DFT results

| compound | system | theory | electron work function [eV] |
|---|---|---|---|
| In | (110) film, ~13 Å thick | PW91 | 3.8 |